Calculated properties

r2SCAN gives Li3GeS2 (R-3m) a volume of 18 Å³ per atom. r²SCAN+rVV10 gives Au5Ge2As3 (P1) a density of 10.99 g/cm³, an energy above competing phases of 44 meV/atom, a cohesive energy of 3.66 eV/atom and a states at Fermi level of 0.11 per eV per atom. r2SCAN gives Be4Mo2CN4 (R3m) a magnetic moment of 0.0 μB per atom. r2SCAN gives Pb3In4O12 (R3) a formation energy of -1.4 eV per atom. r²SCAN, quasi-harmonic to first order gives YScAl2O6 (Pmn2_1) a mean linear thermal expansion at 300 K by r2SCAN of 7.2 10⁻⁶/K, a mean linear thermal expansion from 300 to 1000 K by r2SCAN of 9.0 10⁻⁶/K, a mean Grüneisen parameter at 300 K by r2SCAN of 1.51 and a thermal pressure coefficient at 300 K by r2SCAN of 4.56 MPa/K. r²SCANh predicts that NaCd2AuS4 (Cmmm) has a formation energy of -0.6 eV per atom. r²SCAN+rVV10 gives Zr3O5(O2) (P21/c) a formation energy of -3.3 eV per atom. r2SCAN gives Mn2TeSe (P-6m2) a largest altermagnetic splitting of 1.18 eV, a mean altermagnetic splitting of 0.240 eV and a lead of the best altermagnetic order over the best other of 44.6 meV per magnetic atom. r²SCAN+rVV10 gives Al2TiS4 (Pmmn) (remark: the magnetic order is undecided) a magnetic moment of 0.0 μB per atom. r2SCAN gives Al2SiO5 (C2) a bulk modulus of 74 GPa. As measured, Al2SiO5 (sillimanite, Pnma) has a bulk modulus of 170 GPa (single crystal, approximate value, isothermal, high-pressure X-ray diffraction). r2SCAN predicts that a (11-1)-oriented surface of NaHg6InSi4O4F24 (C2) has a surface energy of 0.4 J/m². r2SCAN gives BeWO4 (beryllium tungstate) (F-43m) a calculated least direct gap of 5.49 eV. HSE06 predicts that NaOsSiO5 (C2/c) has a calculated least direct gap of 2.43 eV. r2SCAN predicts that CaGePN3 (Cmc2_1) has a calculated band gap of 0.0 eV. r²SCAN+rVV10 gives Zr2O3(CO3) (P2_1/c) a formation energy of -2.9 eV per atom. r2SCAN predicts that AlSeF7 (P1) (non-spin-polarized) has a density of 2.86 g/cm³ and a cohesive energy of 4.04 eV/atom.